Computed values

When cubic barium hexafluorosilicate (BaSiF$_6$) (space group Fm$\bar{3}$m) is calculated with DFT-PBEsol, the ν (Hill average) is 0.342.

We ran DFT-r2SCAN on antifluorite beryllium carbide and found that its ν (Hill average) is 0.078, its longitudinal wave velocity of the polycrystalline aggregate is 14.65 km/s, its speed of sound (shear waves, polycrystal) is 9.908 km/s and its elastic Debye temperature θ$_D$ is 1705 K. Experimentally, it has a Poisson's ratio of 0.1.

We ran DFT-r2SCAN on A15 Ta3Si (space group Pm-3n) and found that its ν (Hill average) is 0.322, its longitudinal wave velocity of the polycrystalline aggregate is 4.729 km/s, its speed of sound (shear waves, polycrystal) is 2.425 km/s and its elastic Debye temperature θ$_D$ is 317.3 K.

When MgFe3O4 (space group Pm-3m) is calculated with DFT-PBEsol, the ν (Hill average) is 0.343, the longitudinal wave velocity of the polycrystalline aggregate is 7.097 km/s, the speed of sound (shear waves, polycrystal) is 3.470 km/s and the elastic Debye temperature θ$_D$ is 546.7 K.